Calculated properties

asymmetric Σ75 boundary between bcc Mo grains with (3 -4 0) and (2 -11 10) boundary planes, misorientation 52.2°, with an interstitial F atom (number 16 of 129 candidate sites, most stable first, ranked by a machine-learned force field, solute areal density 0.67 nm⁻²) was studied in DFT (r2SCAN) (remark: not checked against measurements), where its segregation energy relative to the most stable bulk Mo site (negative = bound) equals -2.65 eV.

Within rev-vdW-DF2//r²SCAN+rVV10, the reaction Ru(tmm)(CO)3 → Ru(tmm)(CO)2* + CO (Ru(tmm)(CO)3 = tricarbonyl(trimethylenemethane)ruthenium) on amorphous SiO<sub>2</sub> film surface with an areal OH density of 4.1/nm² (surface cell area 1.45 nm²) (remark: r2SCAN+rVV10 missed its lab check on barriers; one patch of a glass that a learned potential made; the adsorbed and transition states count from slightly different forms of the surface; the saddle may be that of another motion; the slab has a lower form) is found to have an E<sub>TS</sub> − E<sub>IS</sub>, with the adsorbed state as initial state (IS) of 1.81 eV.

TiCl<sub>2</sub> on the Si-terminated (021) facet of TiSi<sub>2</sub> in the C49 structure (axis convention a < c < b) was studied in rev-vdW-DF2, where its nearest-neighbour Ti_ads–Si_surf distance equals 2.43 Å, its shortest Ti-Ti bond length at the adsorbate/surface interface equals 3.03 Å, its nearest-neighbour Cl_ads–Ti_surf distance equals 2.67 Å and its max. Ti-Cl bond length (adsorbate) equals 2.31 Å.

tetragonal (P42/nmc) Hf0.5Zr0.5O2 with Ba on 9.38% of the cation sites and compensating vacancies on 4.69% of the O sites (stress-free, one quasi-random Zr15Hf14Ba3O61 cell) was studied in r²SCAN+rVV10 (remark: not checked against measurements; the tetragonal cell is distorted, and is tetragonal only on average), where its theoretical band gap E<sub>g</sub> (counting any defect levels) equals 4.33 eV.

Within hybrid DFT (HSE06), a nearest-neighbor Vac<sub>Ge</sub>–Vac<sub>Ge</sub> pair in Ge (at the measured lattice, charge -2, spin 1, about C2h symmetry, nucleus: Ge with 4 Ge at 2.45 to 2.49 Å, 4.41 Å from the atom with the most spin, mean of 2 alike) (remark: the ground state is unsure; probably depends on the cell's size; the isotropic part lacks core polarization) is found to have a smallest-magnitude principal value of the ⁷³Ge hyperfine tensor of -5.17 MHz, a principal HFCC A(⁷³Ge), intermediate in magnitude of -5.37 MHz and a principal ⁷³Ge HFCC of greatest magnitude of -5.90 MHz.

the transfer of one hydrogen atom from CH<sub>3</sub>CH<sub>2</sub>OH* to the surface, leaving CH<sub>3</sub>CH<sub>2</sub>O*, on Ru(0001) initially covered with 1.9 Cp rings/nm² (supercell area of 1.59 nm²) was studied in r²SCAN+rVV10//rev-vdW-DF2 (remark: the same calculation in rev-vdW-DF2 missed its lab check on clean surfaces' barriers), where its activation energy from the adsorbed reactant equals 0.57 eV and its reverse barrier height, E<sub>b</sub>,rev, from products at infinite separation on the surface equals 1.31 eV.

the gas-phase reaction CHCCHCCF2 → CHCCHCCF + F was studied in a collision-limit estimate on r²SCAN-D4//PBE0-D3(BJ) with Lindemann falloff (remark: not checked against measurements), where its log10(k<sub>max</sub> / s⁻¹) at 300 °C in 100 Pa N<sub>2</sub>, with k<sub>max</sub> an upper bound on the rate constant equals -22.7.

Within DFT (r2SCAN), an O atom (bonded to 3 In; 3.34 Å from the defect) at interstitial H (charge -1; as a hydroxyl; nearest metals In at 2.6 Å, Zn at 2.7 Å, In at 2.7 Å, In at 2.7 Å and Zn at 2.8 Å) in amorphous In-Zn oxide (In:Zn = 2:1) (remark: such values missed their lab check; a learned potential made the glass; it may ionize in a larger cell; metals trap two of the electrons, and in HSE06 such forms are almost never as stable as charge +1) is found to have a ¹⁷O quadrupolar coupling constant C_Q of 5.08 MHz and an electric field gradient asymmetry parameter of 0.65.

Within r²SCAN+rVV10, Sr single atom on pristine 1T-phase ZrS<sub>2</sub> monolayer, free-standing (in its adsorbed configuration) is found to have a net Bader charge of Sr of 1.57 e and a nearest-neighbor Sr–S distance of 2.75 Å.

Within r²SCAN on PBEsol geometries, random vacancies on the Ta sublattice of TaC in Fm-3m (5.8 defects per 100 lattice sites, i.e. 12% of the Ta sublattice) (remark: some light atoms bonded to each other) is found to have a N(E<sub>F</sub>) of 0.25 states/(eV atom).

An O atom (neighbours Ga at 1.95 Å (which has 4 O), In at 2.10 Å (6 O), In at 2.12 Å (6 O); 3.27 Å from the defect) at an O vacancy (charge 0; the missing O was bonded to 1 Ga and 2 Zn; nearest metals Ga at 1.6 Å, Zn at 1.7 Å, Zn at 1.7 Å, Zn at 3.0 Å and Zn at 3.2 Å) in amorphous In-Ga-Zn oxide (In:Ga:Zn = 5:1:3) (1 eV broadening, energy scale calibrated to ZnO's measured peak) was studied in r²SCAN with half a core hole (remark: such values missed their lab check; a learned potential made the glass), where its oxygen K-edge XAS onset (0.25 Mb cross-section threshold) equals 531.41 eV, its absorption-weighted mean photon energy ⟨E⟩ at the O K edge from 528 to 548 eV equals 538.70 eV, its O K-edge NEXAFS peak position (1st of 3) equals 533.4 eV, its O K-edge XAS peak position (peak 2 of 3) equals 538.0 eV and its photon energy at the 3rd of 3 O K-edge absorption maxima equals 545.1 eV.

An O atom (bonded to 1 In and 3 Zn; 3.45 Å from the defect) at interstitial H (charge -1; as a hydroxyl; nearest metals In at 2.5 Å, Zn at 2.7 Å, Zn at 2.7 Å, Zn at 2.7 Å and Zn at 2.7 Å) in amorphous In-Ga-Zn oxide (In:Ga:Zn = 1:1:4) was studied in DFT (r2SCAN) (remark: such values missed their lab check; a learned potential made the glass; metals trap two of the electrons, and in HSE06 such forms are almost never as stable as charge +1; includes a lasting rearrangement of the glass), where its ¹⁷O quadrupolar coupling constant C_Q equals -2.65 MHz and its electric field gradient asymmetry parameter equals 0.80.

Within harmonic transition-state theory on optB88-vdW//rev-vdW-DF2, the Si<sub>3</sub>H<sub>8</sub>* + Cl* -> SiH<sub>3</sub>SiH<sub>2</sub>SiH<sub>2</sub>* + HCl* step on the Si-terminated CoSi<sub>2</sub>(111) slab (remark: the same calculation in rev-vdW-DF2 missed its lab check on barriers; a pose with a barely broken bond is lower; a lower path, on which other bonds change too, may exist; DFT didn't follow the whole path) is found to have a log10 k<sub>b</sub> (s⁻¹ per site, unit coverages) at 300 °C of 4.0.

The reaction [C4H8O]* + Ru(PhEt)(Et-chd) → [C4H8O]Ru(PhEt)* + Et-chd (Ru(PhEt)(Et-chd) = (1-ethyl-1,4-cyclohexadiene)(ethylbenzene)ruthenium) at a full inhibitor layer of butanal (bound by butanal → C4H8O*; 0.9 per nm²) on amorphous Si<sub>3</sub>N<sub>4</sub> with surface densities of 4.3 NH<sub>2</sub> and 4.3 NH per nm² (A = 1.16 nm², P = 10 Pa) was studied in transition-state theory on HSE06-D3(BJ)//r²SCAN+rVV10 (remark: not checked against measurements; a spectator ligand has slipped on or left its metal; from a constrained structure, not a true saddle; its edge-sharing tetrahedra may be unusually reactive; one patch of a glass that a learned potential made; the constraint may raise the top; the slab has a lower form; with estimated vibrations), where its log10 of the net turnover frequency in s⁻¹ at 150 °C, neglecting competing reactions equals -33.5, its log10 of the net turnover frequency in s⁻¹ at 250 °C, neglecting competing reactions equals -27.0 and its log10 of the net turnover frequency in s⁻¹ at 350 °C, neglecting competing reactions equals -22.6.

A nearest-neighbor Al<sub>Si</sub>–B<sub>Si</sub> pair in Si (charge -1, spin 1/2, about C3v symmetry, nucleus: Si with 4 Si at 2.36 to 2.37 Å, 6.11 Å from the atom with the most spin, mean of 3 alike) was studied in hybrid DFT (HSE06) (remark: probably depends on the cell's size; the isotropic part lacks core polarization), where its ²⁹Si A-tensor principal component of least magnitude equals -0.69 MHz, its intermediate-magnitude principal value of the ²⁹Si hyperfine tensor equals -0.78 MHz and its ²⁹Si A-tensor eigenvalue of greatest magnitude equals -9.21 MHz.

Within r²SCAN+rVV10//rev-vdW-DF2, AlCl on Al-terminated Al<sub>3</sub>Ti(110) (remark: the same calculation in rev-vdW-DF2 missed its lab check on binding energies) is found to have a ΔG<sub>ads</sub> (harmonic approximation, 200 °C, 10 Pa) of -1.36 eV, a ΔG<sub>ads</sub> (harmonic approximation, 300 °C, 10 Pa) of -1.13 eV and a ΔG<sub>ads</sub> (harmonic approximation, 400 °C, 10 Pa) of -0.90 eV.